DFT results

LuSi (Cmcm), Si excess of 0.2 at.%
functional: r2SCAN + transition-state theory with r2SCAN vibrations
remark: this method missed its lab check on diffusion in compounds; a lower path may exist
local Arrhenius slope at 300 °C, as an activation energy, of the net-transport (not tracer) diffusivity of Lu in the b direction: 2.44 eV
lg D of Lu parallel to b at 100 °C, mass-transport diffusivity rather than tracer diffusivity, D in cm² s⁻¹: -38.0
lg D of Lu parallel to b at 300 °C, mass-transport diffusivity rather than tracer diffusivity, D in cm² s⁻¹: -26.5
lg D of Lu parallel to b at 400 °C, mass-transport diffusivity rather than tracer diffusivity, D in cm² s⁻¹: -23.3
pre-exponential D0 for net mass transport of Lu along [010], non-tracer: 8e-06 cm²/s
b-axis diffusion activation volume of Lu for net transport, not tracer diffusion: 1.26 atomic volumes